Simulation summary

1. ordered Cd1.5Mg0.5SnO4 (Pm, #6), +1% biaxial strain parallel to (100): DFT-PBEsol (remark: doubtful) reciprocal of the direction-averaged inverse hole effective mass 3.128 mₑ
2. Hg4TeSe3 (P-43m): PET-OMat-S (machine-learned potential) volume per atom 32 A^3/atom
3. CuRh (P-6m2, #187), -2% biaxial strain parallel to (0001): DFT-PBEsol average band velocity magnitude at EF 2.809 10⁵ m/s, maximum local spin moment 0.000 μB, strain energy per atom 15.17 meV atom⁻¹, average in-plane stress (σxx + σyy)/2 (tensile > 0) -10.24 GPa
4. Na3As-type Na3Sb: DFT (LDA) modulus of rigidity (Hill average) 14.18 GPa, VRH Young's modulus 35.25 GPa, stiffness matrix element C11 48.68 GPa, stiffness matrix element C12 17.07 GPa, stiffness matrix element C13 4.91 GPa